Computed values

TiVC (I-42d) | r2SCAN | lightness (L*) 77 | a* (CIELAB colour) 0.00 | CIE 1976 b* coordinate 3 | chroma (C*_ab) 3
Ba₄LaPu₃O₁₂ (C2/m) | r²SCAN+U | electric field gradient (EFG) V_zz at lanthanum nuclei 8.86 ×10²¹ V/m² | η_Q(La) 0.03 | absolute value of eQV_zz/h at the lanthanum nucleus 44.1 MHz | highest ν_NQR(La) 9.45 MHz
NbMo8 (I4/mmm) | r2SCAN | bandwidth of hyperbolic dispersion 0.00 eV | average interband contribution to Im(ε) in the 800–2500 nm range 28
Fr₂NaPuCl₆ (Fm-3m) | r²SCAN+U | computed direct gap E_g^dir 2.06 eV | computed SOC-corrected band gap 1.78 eV